Computed values

AlSiS3 [P-31m]; r2SCAN+D4; heat of formation -0.98 eV per atom
Cs2PbO2 [P-1]; MACE-MPA-0 (machine-learned potential); heat of formation -1.34 eV per atom
BiIn2SbTe6 [Pm], 2D form, thickness 1 layer; r2SCAN+D3(BJ); heat of formation -0.23 eV per atom
Hf2Zr2NbN5 [Imm2]; DFT (PBEsol); heat of formation -1.76 eV per atom
α-magnesium nitride; PBEsol+D3(BJ) (remark: doubtful: it includes the strain energy of another functional's geometry); heat of formation -0.90 eV per atom [observed: formation enthalpy -461.2 kJ/mol (298 K)]
V3Mn [Fm-3m]; r2SCAN meta-GGA; heat of formation -0.06 eV per atom
GaAlO3 [R3c]; DFT (PBEsol); heat of formation -2.55 eV per atom
TiVO4 [Pmc2_1]; DFT (PBEsol); heat of formation -2.68 eV per atom
MgCd2ZnTeS3 [Cm]; DFT (PBEsol); heat of formation -0.73 eV per atom
CsRbK4Br6 [C2/m]; r2SCAN meta-GGA; heat of formation -2.08 eV per atom
YSc2In2N5 [R3m]; r2SCAN meta-GGA; heat of formation -1.24 eV per atom
W3Mo2S7Se3 [Cm]; r2SCAN meta-GGA (remark: doubtful: it includes the strain energy of another functional's geometry); heat of formation -0.87 eV per atom
In2AlPSb2 [Pm]; PET-OMAD-S (machine-learned potential); heat of formation -0.12 eV per atom
Mg6AuBi2 [P-62m]; HSE06 hybrid DFT (remark: doubtful: it includes the strain energy of another functional's geometry); heat of formation -0.37 eV per atom
CoPt5Ni6 [Immm]; DFT (PBEsol); heat of formation -0.07 eV per atom
CaPt2AlSi [P4/nmm]; optB88-vdW (remark: doubtful: it includes the strain energy of another functional's geometry); heat of formation -1.01 eV per atom
CaLa2YIn8 [R3m]; r2SCAN meta-GGA; heat of formation -0.54 eV per atom
InGaTe3 [Cmc21]; r2SCAN+D3(BJ); heat of formation -0.37 eV per atom
6R-calcium disilicide [R-3m]; DFT (PBEsol); heat of formation -0.42 eV per atom [observed: formation enthalpy -0.522 eV/atom (C12, 298 K)]
RbK2OCl [P4/mbm]; optB88-vdW; heat of formation -1.76 eV per atom
Ca3Cu6As3Sb2P [P31m]; SCAN (remark: doubtful: it includes the strain energy of another functional's geometry); heat of formation -0.44 eV per atom
Sr2PrSbO6 [P2_1/c]; DFT (PBEsol); heat of formation -2.67 eV per atom
TiSTe [P2/m]; rMS-RPBEl (remark: doubtful: it includes the strain energy of another functional's geometry); heat of formation -0.98 eV per atom
Ca4ZnAl [P4/mmm]; HSE06 hybrid DFT (remark: doubtful: it includes the strain energy of another functional's geometry); heat of formation -0.13 eV per atom
Ag3Zn3Al2 [C2/m]; SCAN+rVV10 (remark: doubtful: it includes the strain energy of another functional's geometry); heat of formation -0.03 eV per atom
Zn4In4GaGe3 [P1]; DFT (PBEsol); heat of formation 0.08 eV per atom
YAlSi [I4_1md]; r2SCAN+SOC (remark: doubtful: it includes the strain energy of another functional's geometry); heat of formation -0.68 eV per atom
Mg4Cd4S4TeSe3 [I4/mmm]; PET-MAD-S 1.6 (machine-learned potential); heat of formation -1.03 eV per atom
ordered Ag2Al0.5Ga0.5 [P321]; DFT (PBEsol); heat of formation -0.10 eV per atom
Hf5NbRu4 [P4/mmm]; r2SCAN meta-GGA; heat of formation -0.67 eV per atom
ZrTi3S4Se4 [Cm]; optB86b-vdW (remark: doubtful: it includes the strain energy of another functional's geometry); heat of formation -1.35 eV per atom
In3Al2N3P2 [Cm]; OFR2 (remark: doubtful: it includes the strain energy of another functional's geometry); heat of formation -0.45 eV per atom